Calculated properties

Sr2WMoO8 in I-4
functional: r2SCAN
V/N: 14.6 Å³/atom

Cu4ZrS4 in #121, -0.8% biaxial strain in the (110) plane
functional: MACE-MPA-0 (machine-learned potential)
V/N: 18.5 Å³/atom

Ca3ZnO in #221
functional: LDA
formation energy per atom: -1.37 eV atom⁻¹

Mg2YPd3 in P4/mmm
functional: r2SCAN
formation energy per atom: -0.75 eV atom⁻¹

ordered NaBeAs0.5P0.5 in #12
functional: PBEsol
electron effective mass: 0.54 m_e

ReAlB4 in #191
functional: MS-PBEl
formation energy per atom: 0.10 eV atom⁻¹

MgCd3ZnTe5 in R3m
functional: PBEsol
remark: without LO-TO splitting
ω_max(Γ): 267 cm⁻¹

Ba2MgAgAu4Zn4 in #12
functional: HSE06
density of states within about 0.4 eV of the Fermi energy: 0.369 states/eV per atom